Simulation summary

r2SCAN gives monoclinic MgSb₄O₁₁ (space group C2, No. 5) a net magnetic moment μ of 0.00 Bohr magnetons per atom. HSE06 predicts that orthorhombic Ca₂TaNbO₄F₂ (space group Pma2, No. 28) has a calculated bandgap energy of 2.23 eV. r2SCAN+U predicts that trigonal CaMn(CO₃)₂ (space group P3̄, No. 147) has a calculated bandgap energy of 4.28 eV. HSE06 gives Al2HfS4 (space group P3m1) a calculated direct band gap of 2.14 eV. r2SCAN predicts that orthorhombic aluminum nitride (space group Pbam, No. 55) has a modulus of rigidity (G) of 129 GPa and an elastic modulus of 321 GPa. In the lab, AlN (P63mc) shows a shear modulus of 131 GPa (ceramic, average over several tests, plate impact tests). In the lab, AlN (hexagonal, P63mc) shows a Young's modulus of 350 GPa (ceramic, approximate). r2SCAN gives tetragonal Ir₃Si (space group I4/mcm, No. 140) a net magnetic moment μ of 0.00 Bohr magnetons per atom. a fit to the RPA's screening (on r2SCAN's bands) gives monoclinic aluminum vanadate (space group C2/m, No. 12) a range-separation parameter of 1.39 Å⁻¹. r2SCAN+rVV10 predicts that the cubic Sc₂Hg₂O (1 1 0) surface (space group Fd3̄m, No. 227) has a γ_surf of 1.13 J m⁻². r2SCAN+rVV10 gives tetragonal BaBe₈As₂P₄ (space group I4̄m2, No. 119) (remark: without scattering by electrons) a r2SCAN phonon thermal conductivity in the a direction at 300 K from Boltzmann transport theory of 9.87 W m-1 K-1, a lattice contribution to the thermal conductivity along b at 300 K (Boltzmann transport, r2SCAN meta-GGA) of 9.87 W m-1 K-1, a lattice contribution to the c-axis thermal conductivity at 300 K from Boltzmann transport theory at the r2SCAN level of 2.63 W m-1 K-1, an isotopically pure average lattice thermal conductivity at 300 K (r2SCAN, BTE) of 7.47 W m-1 K-1 and a lattice thermal conductivity along the most conductive direction at 300 K (BTE, r2SCAN) of 9.87 W m-1 K-1. r2SCAN predicts that monoclinic Al₂Sn₃F₁₂ (space group C2/m, No. 12) has a density of 4.34 g/cm³ and an E_coh per atom of 4.66 eV atom⁻¹. r2SCAN gives orthorhombic Ti₅ZnB₄N (space group Pmmm, No. 47) a bulk modulus K of 206 GPa. HSE06 predicts that Cu2SiTe3 (space group Pnma) has a formation energy from the elements of -0.15 eV atom⁻¹. r2SCAN gives ScGe3Te6 (space group P312) a formation energy from the elements of -0.39 eV atom⁻¹. G0W0 from r2SCAN predicts that triclinic (BF₃)(CF₄)₂(SeF₄) (space group P1, No. 1) (gap: G0W0) has a calculated minimum direct G0W0 band gap without excitonic effects of 9.98 eV. HSEsol predicts that Cs2ZnO2 (space group Ibam) has a calculated direct band gap of 3.54 eV, a density of 5.55 g/cm³ and an E_hull (compound itself excluded from the hull) of 28 meV/atom. r2SCAN gives rhombohedral Li₂Ti₂O₃ (space group R3̄m, No. 166) a density of 4.30 g/cm³, an E_hull (compound itself excluded from the hull) of 142 meV/atom and an E_coh per atom of 5.36 eV atom⁻¹.